| Crystal | Symmetry | Case | Method | Remark | Result |
|---|---|---|---|---|---|
| purple plague (AuAl2) | Fm-3m | Ru substituting for Au, 1 in 8 | DFT-HSE06 | - | density of states within about 0.4 eV of the Fermi energy 0.311 states/eV per atom |
| hexagonal In2Pt3 | P63/mmc | Rh-on-Pt substitution, 1 out of 24 | DFT-PBEsol | - | density of states within about 0.4 eV of the Fermi energy 0.292 states/eV per atom |
| trigonal HfCu2As2 | P-3m1 | neutral He in an interstitial position, 30-atom supercell | DFT-r2SCAN | - | density of states within about 0.4 eV of the Fermi energy 0.157 states/eV per atom |
| tetragonal AgPd9Mn2 | P4/mmm | - | BEEF-vdW | - | density of states within about 0.4 eV of the Fermi energy 0.879 states/eV per atom; spin polarisation in the vicinity of the Fermi level -7.91 %; maximum local spin moment 4.001 μ_B |
| tetragonal ZrSc12Mg3 | P4/mmm | La-on-Sc substitution (site 2 of 5), 1 out of 24 | r²SCAN+SOC | - | density of states within about 0.4 eV of the Fermi energy 1.438 states/eV per atom |
| monoclinic NbTa4Hf3C8 | Cm | neutral Nb antisite on the Hf site (site 2 of 3), 48-atom supercell | DFT-HSE06 | - | density of states within about 0.4 eV of the Fermi energy 0.233 states/eV per atom |
| rhombohedral Ni2RhSc4 | R-3m | - | DFT (LDA) | - | density of states within about 0.4 eV of the Fermi energy 0.752 states/eV per atom |
| Sc2IrCrO8 | Cmmm | neutral Sc vacancy, 24-atom cell | DFT-r2SCAN | doubtful | density of states within about 0.4 eV of the Fermi energy 0.325 states/eV per atom; spin polarisation in the vicinity of the Fermi level -22.70 %; total magnetic moment per cell 1.012 μ_B |
| cubic Al4CuNi3 | Im-3m | neutral missing Cu atom, 32-atom supercell | DFT-r2SCAN | - | density of states within about 0.4 eV of the Fermi energy 0.367 states/eV per atom |
| Sr2IrAuC | P4/mmm | K substituting for Sr, 1 in 12 | DFT-PBEsol | - | density of states within about 0.4 eV of the Fermi energy 0.328 states/eV per atom |
| RhCo2 | Fd-3m | Ir substituting for Rh, 1 in 8 | DFT-HSE06 | - | density of states within about 0.4 eV of the Fermi energy 0.410 states/eV per atom; spin polarisation in the vicinity of the Fermi level -47.88 %; total magnetic moment per cell 38.37 μ_B; maximum local spin moment 2.236 μ_B |
| trigonal Bi2TiZr6 | P31m | neutral Zr antisite on the Bi site, 27-atom supercell | SCAN+rVV10 | - | density of states within about 0.4 eV of the Fermi energy 0.831 states/eV per atom |
| La2Ti13Se12 | P1 | middle pair | optPBE-vdW | - | density of states within about 0.4 eV of the Fermi energy 0.793 states/eV per atom |
| tetragonal Ni4ZrP2 | P42/mnm | - | r²SCAN+rVV10 | - | density of states within about 0.4 eV of the Fermi energy 0.678 states/eV per atom |
| cubic Mo15Nb | Pm-3m | neutral missing Mo atom (site 2 of 4), 32-atom supercell | r²SCAN+D3(BJ)-ATM | - | density of states within about 0.4 eV of the Fermi energy 0.577 states/eV per atom |
| orthorhombic Pt3V12As | Pmmm | neutral Pt antisite on the vanadium site (site 2 of 5), 32-atom supercell | r²SCAN+SOC | - | density of states within about 0.4 eV of the Fermi energy 0.969 states/eV per atom |
| AlB2-type VB2 | P6/mmm | S substituting for B, 1 in 16 | DFT-r2SCAN | - | density of states within about 0.4 eV of the Fermi energy 0.511 states/eV per atom |
| D0c AlPt3 | - | Pd-on-Al substitution, 12.5% Pd doping | r²SCAN+SOC | - | density of states within about 0.4 eV of the Fermi energy 0.718 states/eV per atom |
| tetragonal Ir2TaZr | P4/mmm | - | DFT-r2SCAN | - | density of states within about 0.4 eV of the Fermi energy 0.671 states/eV per atom |
| tetragonal Sn9La2Mg | P4/mmm | neutral Mg antisite on the La site, 24-atom supercell | r²SCAN+SOC | - | density of states within about 0.4 eV of the Fermi energy 0.452 states/eV per atom |
| tetragonal AlZnCu2Se4 | I-42m | neutral Zn antisite on the Se site, 32-atom supercell | GAM | - | density of states within about 0.4 eV of the Fermi energy 0.398 states/eV per atom |
| tetragonal ZrHfGe2As2 | P4mm | neutral Hf antisite on the Zr site, 24-atom supercell | DFT-r2SCAN | - | density of states within about 0.4 eV of the Fermi energy 0.311 states/eV per atom |
| Sr2PtZn3Ge4 | P-4m2 | neutral Zn vacancy (5-fold site), 30-atom cell | DFT-PBEsol | - | density of states within about 0.4 eV of the Fermi energy 0.382 states/eV per atom |
| MoSi2-type PdTi2 | - | W-on-Ti substitution, 1 out of 18 | optB86b-vdW | - | density of states within about 0.4 eV of the Fermi energy 0.861 states/eV per atom |